Computed values

LaAg2Ca [Fm-3m] (constrained to the CaMg2La lattice) was studied in hybrid DFT (HSE06), where its near-Fermi-level density of states (DOS, window half-width ≈ 0.2 eV) equals 0.844 states/eV per atom and its mean Fermi velocity ⟨vF⟩ equals 4.808 10⁵ m/s.

Within AM05, NiAs-type ScTe (uniaxial [1-100] strain of +2%, laterally clamped) is found to have a near-Fermi-level density of states (DOS, window half-width ≈ 0.2 eV) of 0.874 states/eV per atom.

PdNbTi2 [Fm-3m] was studied in PBEsol+DMFT, where its largest screened d-shell local moment in the paramagnetic phase equals 0.227 μ_B, its max. instantaneous d moment equals 1.780 μ_B and its quasiparticle mass enhancement equals 1.171.

CaLi4P2 [R-3m] was studied in DFT (PBEsol), where its electron effective mass equals 0.42 mₑ.

Within MS0, BiCa2I [R-3m] is found to have a theoretical lowest direct bandgap of 1.548 eV.

Within DFT (PBEsol), Mo2RhCu [Pmmm] is found to have a near-Fermi-level density of states (DOS, window half-width ≈ 0.2 eV) of 0.691 states/eV per atom, a mean Fermi velocity ⟨vF⟩ of 4.381 10⁵ m/s, an arithmetic mean of the Voigt and Reuss shear moduli of 107.4 GPa, a VRH Young's modulus of 283.2 GPa, a Poisson's ratio (Voigt–Reuss–Hill average) of 0.319 and a longitudinal sound speed in the polycrystalline material of 6.128 km/s.

SnHgCu2STe3 [Cm] (external pressure of 1.5 GPa) was studied in DFT (PBEsol), where its theoretical band gap equals 0.0 eV.

scheelite-type SrMoO4 [I41/a] (+1.5% biaxial strain in the (100) plane) was studied in DFT (PBEsol), where its lowest zone-center optical phonon frequency (negative if imaginary) equals 88.72 cm^-1, its average high-frequency dielectric constant equals 3.698 and its direction-averaged n(0) equals 1.923. Experimentally, unstrained SrMoO4 (I41/a) has a refractive index of 1.91 (at 589 nm).